According to transition-state theory on r²SCAN+rVV10, tricarbonyl(cycloheptatriene)molybdenum adsorbed on a full inhibitor layer of bis(dimethylamino)dimethylsilane (bound by SiMe2(NMe2)2 + H* → SiC4H12N* + C2H7N; 2.1 per nm²) on a-SiO2 (4.1 OH/nm²) (1.45 nm² supercell, gas pressure 10 Pa) (remark: not checked against measurements; one patch of a glass that a learned potential made; the slab has a lower form; with estimated vibrations) has a log₁₀ of the equilibrium fractional surface coverage of the undissociated molecule at 250 °C, reactions excluded of -6.8.